Calculated properties

hexagonal gallium nitride, Li incorporated on the Ga sublattice paired with S incorporated on the N sublattice (Li_Ga–S_N), charge +1, spin 1, about Cs symmetry, nucleus: Ga with 4 N at 1.93 to 1.94 Å, 1.94 Å from the atom with the most spin, mean of 4 alike by DD-PBE0 on HSE06 geometries → quadrupole coupling eQVzz/h of ⁶⁹Ga 11.5 MHz, net spin on the atom (in its Voronoi cell) -0.006 electrons
beta-gallium oxide, K incorporated on the Ga sublattice (K_Ga), charge +2, spin 2, on the Ga site with 4 O at a mean 1.84 Å, about C1 symmetry, nucleus: Ga with 6 O at 1.87 to 2.10 Å, 5.26 Å from the atom with the most spin by r²SCAN on HSE06 geometries (remark: a lower, rearranged state exists; the ground state is unsure) → quadrupole coupling eQVzz/h of ⁶⁹Ga -20.0 MHz, net spin on the atom (in its Voronoi cell) -0.008 electrons